compound & symmetry & functional & density [g/cm^3] & energy relative to competing phases [meV atom⁻¹] & atomization energy per atom [eV per atom] \\
\hline
MoB2S4 & R3, No. 146 & r²SCAN+rVV10 & 3.61 & 30 & 5.09 \\